Computed values

At the r2SCAN+rVV10 level, polar orthorhombic (Pca2_1) ZrO2, Mg on 3.12% of cation sites, compensating O vacancies on 1.56% of O sites, uncompensated O vacancies on 3.12% of O sites (fully relaxed Zr31MgO61 supercell, one special quasi-random structure) (remark: not checked against measurements) shows a bulk modulus K (VRH) of 198 GPa and a GH of 96 GPa.

At the GGA-PBEsol level, Mg- and Mo-codoped o-HfO2 (Pca2₁), Mg at 3.12% and Mo at 3.12% of the cation sublattice (fully relaxed Hf30MgMoO64 supercell, one special quasi-random structure) (remark: not checked against measurements) shows a bulk modulus K (VRH) of 205 GPa and a GH of 107 GPa.